According to rev-vdW-DF2//r²SCAN+rVV10, Mo(CO)6 adsorbed on the clean In0.5Ga0.5As(110) surface (adsorbed as the whole molecule, 0.69 per square nanometre) (remark: the same calculation in r2SCAN+rVV10 missed its lab check; the alloy is an ordered stand-in) has an adsorption energy E_ads (negative = exothermic) of -0.41 eV.

At the r²SCAN on HSE06 geometries level, a N atom occupying an As lattice site paired with an interstitial H atom in GaAs (charge 0, spin 1/2, about C3v symmetry, nucleus: As with 4 Ga at 2.45 to 2.46 Å, 10.3 Å from the atom with the most spin, mean of 3 alike) shows a ⁷⁵As nuclear quadrupole coupling constant of 1.86 MHz and a site spin magnetisation (Voronoi-cell integration) of 0.002 electrons.